We ran PET-OMAD-S (machine-learned potential) on BiGe₂Sc₃Te₈ (Pm) and found that its shear modulus (Hill average) is 8.85 GPa, its Young's modulus (Hill average) is 21.80 GPa, its Poisson's ratio (Hill average) is 0.231, its longitudinal speed of sound in a polycrystal is 2.090 km/s, its transverse speed of sound in a polycrystal is 1.235 km/s and its elastic Debye temperature is 129.9 K.

We ran PBEsol on Mg₂S₃SeZn₂ (P3m1) (-1.6% biaxial strain parallel to (0001)) and found that its strain normal to the (0001) plane is 1.256 %.